DFT results

Formula & Space group & Case & Functional & Outer atoms move out from slab middle (Ta) [Å] & Outer atoms move out from slab middle (Mo) [Å] & Outer atoms move out from slab middle (C) [Å] \\
\hline
tetragonal C$_{4}$MoTa$_{4}$ & I4/m, tetragonal & (001)-oriented surface, terminated by C4MoTa4 over C4MoTa4 & DFT (r2SCAN) & -0.12 & -0.15 & 0.08 \\